DFT-PBEsol run on scheelite-type MoSrO4 (space group I4_1/a), under biaxial strain of +1.5% in the (001) plane finished: energy relative to the unstrained cell = 2.688 meV/atom, mean in-plane stress, positive in tension = 1.939 GPa
optB88-vdW run on spinel Mg2SiO4, under biaxial strain of -2.4% in the (001) plane finished: energy relative to the unstrained cell = 12.53 meV/atom, mean in-plane stress, positive in tension = -9.542 GPa
DFT-r2SCAN run on cubic GaNiTa (space group F-43m), under biaxial strain of +1% in the (001) plane finished: energy relative to the unstrained cell = 3.131 meV/atom, mean in-plane stress, positive in tension = 3.213 GPa
PBEsol+D3(BJ) run on rhombohedral GaAl3P2Bi2 (space group R3m), under biaxial strain of +1.5% in the (0001) plane finished: energy relative to the unstrained cell = 3.856 meV/atom, mean in-plane stress, positive in tension = 1.611 GPa
DFT-r2SCAN run on Ba4Y3LuO10 (space group Cm), -3% biaxial strain in the (010) plane, other dimensions held finished: energy relative to the unstrained cell = 23.98 meV/atom, mean in-plane stress, positive in tension = -7.485 GPa
DFT-r2SCAN run on orthorhombic CsNO3 (space group Pmmn), (100) biaxial strain, ε_∥ = +2%, ε_⊥ = 0 finished: energy relative to the unstrained cell = 2.339 meV/atom, mean in-plane stress, positive in tension = 0.996 GPa
DFT-r2SCAN run on orthorhombic BiSbIn2O6 (space group Pmn2_1), under uniaxial strain of +2% in the [001] direction finished: energy relative to the unstrained cell = 2.281 meV/atom, uniaxial stress, positive in tension = 2.696 GPa
DFT-PBEsol run on rhombohedral InKCl3 (space group R3), under biaxial strain of -1% in the (0001) plane finished: energy relative to the unstrained cell = 0.460 meV/atom, mean in-plane stress, positive in tension = -0.239 GPa